Calculated properties

rev-vdW-DF2 gives cyclo[CH(SiI3)CHCHCHCH] adsorbed on Si-terminated C49-TiSi2(021) (axes a < c < b) (remark: this method missed its lab check) an adsorption energy (negative values indicate binding) of -1.37 eV and a ΔE_form (ref. HI(g), SiH₄(g), CH₄(g), H₂(g)) of 2.44 eV.

HSE06 ΔSCF on r²SCAN+rVV10 geometries predicts that a surface Hf atom (bonded to 6 O, and to S of the adsorbate; 1.8 Å below the adsorbate-free surface's top heavy atom) beside intact adsorbed MeSH on hydroxylated m-HfO₂(1̄11) with terminal and bridging OH coverages of 2.3 and 2.3 nm⁻² (coverage 0.76 per nm²) (remark: its lab check passed, but had no case like this; its calibration, in a metal, may not carry over; less sure for a transition metal in a compound) has a binding energy Eb of the hafnium 4f7/2 level with respect to the vacuum level of the surface without adsorbates (calibrated to one measured line) of 21.43 eV.

harmonic transition-state theory on r²SCAN+rVV10//rev-vdW-DF2 gives the dissociation of MoO₂(NH₃)Cl₂* into MoO₂Cl₂* and NH₃* on Mo/N-terminated β-Mo₂N(001) (remark: the same calculation in rev-vdW-DF2 missed its lab check on barriers) a base-10 logarithm of the forward reaction rate constant in s⁻¹ at 200 °C of 3.8, a base-10 logarithm of the forward reaction rate constant in s⁻¹ at 300 °C of 5.6 and a base-10 logarithm of the forward reaction rate constant in s⁻¹ at 400 °C of 6.8.

LAK on r²SCAN geometries predicts that an O atom (bonded to 4 In; 3.78 Å from the defect) at an O vacancy (charge +2; the missing O was bonded to 1 In and 2 Ga; nearest metals Ga at 2.3 Å, In at 2.5 Å, Ga at 2.6 Å, In at 3.1 Å and In at 3.6 Å) in amorphous In-Ga-Zn oxide (In:Ga:Zn = 2:1:1) (remark: such values missed their lab check; a learned potential made the glass) has a ¹⁷O quadrupolar coupling constant C_Q of 2.50 MHz.

LAK on r²SCAN geometries gives a Ga atom (bonded to 4 O; 3.18 Å from the defect) at an O vacancy (charge 0; the missing O was bonded to 1 In and 2 Ga; nearest metals In at 1.1 Å, Ga at 1.5 Å, Ga at 3.2 Å, Ga at 3.3 Å and Ga at 3.4 Å) in amorphous phase of In-Ga-Zn-O with 1:4:1 cation stoichiometry (remark: such values missed their lab check; a learned potential made the glass; includes a lasting rearrangement of the glass) a ⁷¹Ga quadrupolar coupling constant C_Q of 22.1 MHz.

r²SCAN ΔSCF on r²SCAN+rVV10 geometries gives a Ge atom (bonded to 2 Cl, and to O of the surface) of intact adsorbed GeCl2 on hydroxylated (0001) surface of α-Al₂O₃ with a bridging OH density of 15.3 nm⁻² (coverage 0.73 per nm²) (remark: its lab check passed, but had no case like this; a 3p hole stands in for the 3d one) a binding energy Eb of the germanium 3d5/2 level with respect to the vacuum level of the surface without adsorbates (calibrated to one measured line) of 35.32 eV.

r²SCAN+rVV10 gives a vacuum-separated ZrO₂ (001) slab containing 4 cation planes and constructed from the tetragonal structure (space group P42/nmc) (indexed on a 3.6 × 3.6 × 5.2 Å cell, bare) (remark: the same calculation in HSE06 missed its lab check; the k-mesh can miss a band edge) an IE from the bulk valence band edge (two-face mean) of 7.98 eV.

HSE06 on r²SCAN geometries gives a Ga atom (bonded to 5 O; 2.91 Å from the defect) (the lower in coupling of 2 such) at an O vacancy holding two H (charge 0; as two H on metals; the missing O was bonded to 3 Ga; nearest metals Ga at 1.6 Å, Ga at 1.8 Å, Ga at 2.7 Å, Ga at 2.8 Å and Ga at 3.4 Å) in amorphous Ga2O3 (remark: such values missed their lab check; a learned potential made the glass) a ⁷¹Ga quadrupolar coupling constant C_Q of -13.1 MHz.

rev-vdW-DF2//r²SCAN+rVV10 predicts that the reaction H* + Cl* → HCl(g) (recombinative desorption) at the two atoms of one dimer (Ge-H and Sn-Cl) on otherwise clean Ge(001)-2×1 (2.56 nm² cell) (remark: not checked against measurements; the reference surface relaxed to a lower form) has a reaction energy to the separated products of 1.40 eV, a reaction energy ΔE before by-product desorption, products adsorbed of 1.25 eV and a desorption energy of the gas-phase product of 0.15 eV.

CCSD(T)//ωB97X-D3(BJ) predicts that the gas-phase electron-impact dissociative ionization Al(OH) + e⁻ → Al⁺ + OH + 2e⁻ (remark: not checked against measurements) has a thermochemical threshold at 0 K of 11.59 eV.

r²SCAN+rVV10 gives FE Hf₀.₅Zr₀.₅O₂(001) (Pca2_1) between Si-terminated MoSi₂(001) plates with no voltage across them (8 cation planes thick, ordered alloy, tetragonal MoSi2 strained to fit the film, abrupt single-domain model, polarization counted from cubic fluorite, polarized from bottom to top, with one O moved from the film's outermost layer into the electrode at the top interface, one per 53 Å², neutral cell, planes counted from the interface that the polarization points away from) (remark: not checked against measurements) a layer-averaged cation Bader charge (cation layer 1) of 2.54 e, a layer-averaged cation Bader charge (cation layer 2) of 2.67 e, a layer-averaged cation Bader charge (cation layer 3) of 2.67 e, a layer-averaged cation Bader charge (cation layer 4) of 2.67 e, a layer-averaged cation Bader charge (cation layer 5) of 2.67 e and a layer-averaged cation Bader charge (cation layer 6) of 2.67 e.

r²SCAN+rVV10 predicts that substitutional nitrogen on the zirconium sublattice of an unsupported β-ZrNCl monolayer (remark: such values missed their lab check) has an ε(+2/+1) − Ev of -0.74 eV, an Ec − ε(+2/+1) of 2.93 eV, a charge-state transition energy E(+2/+1) on the absolute vacuum scale of -7.69 eV, an ε(-1/-2) − Ev of 2.48 eV, an Ec − ε(-1/-2) of -0.29 eV and a charge-state transition energy E(-1/-2) on the absolute vacuum scale of -4.47 eV.

DFT (PBEsol) gives interstitial helium atom at the 71° 1/2⟨111⟩ dislocation (mixed character) in W (Im3̄m) (Burgers vector 1/2⟨111⟩, line along ⟨111⟩, glide plane (110), one defect per 8.2 Å of line) (remark: the same calculation in r2SCAN missed its lab check) a segregation energy to the dislocation, sign chosen so that positive means attraction of 2.95 eV.

r²SCAN ΔSCF predicts that a vacancy of Si in beta-Si3N4 (P63/m) (charge -2, on the N site with 3 Si at 1.73 Å, atom: Si with 4 N at 1.62 to 1.77 Å, 2.9 Å from the defect) (remark: such values missed their lab check; the frozen core may make Si's shifts 10 to 20% too large) has a ΔBE(Si 2p) vs. defect-free bulk of -1.95 eV, a Si 2p initial-state CLS vs. defect-free bulk of -1.94 eV and a final-state term of the Si 2p CLS (referenced to the defect-free bulk) of -0.01 eV.

ωB97M-V/SMD//B3LYP-D4 gives acid attack by H₃O⁺ on the phosphosilicate glass (PSG) model cluster PO(OH)₂-OSi(OH)₃ in water with hydrolysis of the P–O bond (3 further explicit waters, etchant at 1 mol/L, associative path) (remark: this method missed its lab check; the change with temperature is unreliable; probably too high, as the hydronium must stay beside the bond) a maximum Gibbs energy rise from the reactants or any minimum to a later transition state at 80 °C of 135.9 kJ/mol, a per-bond log10 TST rate (rate in s⁻¹) for 1 M etchant at T = 80 °C of -7.2, a maximum Gibbs energy rise from the reactants or any minimum to a later transition state at 160 °C of 154.1 kJ/mol and a per-bond log10 TST rate (rate in s⁻¹) for 1 M etchant at T = 160 °C of -5.6.

r²SCAN with HSE06 band edges gives a Na dopant on a Sr site in cubic SrTiO₃ (in the growth that favours it most, with chemical potentials relative to the elements of -2.38 eV for Na and -5.94 eV for Sr) (remark: not checked against measurements) a formation energy at the VBM for charge state +1 of 1.05 eV, a formation energy at the VBM for charge state -1 of 1.97 eV and a midgap formation energy of 0.30 eV.